r2SCAN + spin-orbit coupling run on YbCs₂Cl₄ (No. 139), n-type carriers (remark: The undoped crystal's own electrons and holes change the coefficient by 10 μV/K or more up to 10¹⁹ per cm³ at 600 K and up to 10²⁰ at 900 K, and the second set's often at heavier doping and lower temperature too. Those values hang on the gap, and on giving electrons and holes the same relaxation time. r2SCAN usually makes a gap too narrow. HSE06 gives these bands a gap of 2.19 eV) finished: peak τ-scaled power factor σS²/τ at 300 K = 4.6 ×10¹⁰ W/(m K² s), peak τ-scaled power factor σS²/τ at 600 K = 14 ×10¹⁰ W/(m K² s), peak τ-scaled power factor σS²/τ at 900 K = 25 ×10¹⁰ W/(m K² s)
HSE06 + spin-orbit coupling run on Ba2Ag2TeSF2 (P4mm), holes finished: peak relaxation-time-normalized power factor at 600 K with S at least 100 μV K⁻¹ in absolute value = 13 ×10¹⁰ W/(m K² s)